First-principles data

A Sn–Mg defect pair (Sn_C–Mg_C) in carbon (C) [Fd-3m, no. 227] (charge -1, spin 1/2, about C1 symmetry, nucleus: C with 4 C at 1.45 to 1.65 Å and 1 Mg at 1.84 Å, 3.07 Å from the atom with the most spin) was studied in PBEsol on HSE06 geometries, where its isotropic HFCC for ¹³C equals -9.69 MHz, its axial component b of the carbon-13 hyperfine tensor (A∥ = a + 2b) equals 1.67 MHz and its spin density integrated over the atom's Voronoi cell equals 0.015 electrons.
C on Si's site next to O on C's site in 4H-SiC [P63mc] (4H polytype, charge +1, spin 1/2, on the hexagonal site of C and the quasi-cubic site of Si, about Cs symmetry, nucleus: C with 1 C at 1.56 Å and 3 Si at 1.91 to 1.95 Å, 1.56 Å from the atom with the most spin, mean of 3 alike) was studied in HSE06, where its isotropic HFCC for ¹³C equals -22.2 MHz, its axial component b of the carbon-13 hyperfine tensor (A∥ = a + 2b) equals 2.10 MHz, its spin density integrated over the atom's Voronoi cell equals 0.018 electrons, its s contribution to the site's PAW-sphere spin magnetisation equals -0.003 electrons and its integrated p spin density inside the atomic PAW sphere equals -0.006 electrons.